First-principles data

At the HSE06 hybrid DFT level, MnInAl2 (I4/mmm) shows a net moment of 0.96 μB/atom.
According to r2SCAN meta-GGA, bcc Fe (Im-3m) (+3% biaxial strain in the (110) plane) has a net moment of 2.68 μB/atom. In experiments on unstrained Fe (Im-3m), the saturation moment per atom is 2.22 μB (from saturation magnetisation).
At the HSE06 hybrid DFT level, CuNiPt2 (P-1) (remark: doubtful) shows a net moment of 0.41 μB/atom.
According to HSE12s, Mn1 Ni1 O8 Te2 (#164) (on the lattice of MnNiSe2O8) has a net moment of 0.58 μB/atom.
According to r2SCAN meta-GGA, Ga1 Mn1 Rh1 Ru1 (#160) (at 6 GPa) has a net moment of 0.00 μB/atom.
According to DFT-LDA, Fe1 Ir2 Zn1 (#166) (spins parallel) has a net moment of 0.66 μB/atom.
At the BEEF-vdW level, Au7 Fe1 (#139) shows a net moment of 0.00 μB/atom.
According to HSE06 hybrid DFT, Ba1 Co1 O6 Pb1 U1 (#129) (remark: doubtful) has a net moment of 0.30 μB/atom.